Calculated properties

A Hf atom (bonded to 4 Br, and to 2 O of the surface) of intact adsorbed HfBr4 on amorphous HfO2 with 6.7 OH per nm² (coverage 0.84 per nm²) was studied in PBEsol ΔSCF on r²SCAN+rVV10 geometries (remark: its lab check passed, but had no case like this; one small patch, and a learned potential made the glass; its calibration, in a metal, may not carry over; less sure for a transition metal in a compound), where its E$_{B}$(Hf 4f7/2) (adsorbate-free surface E$_{vac}$ = 0, calibrated to one experimental line) equals 21.17 eV.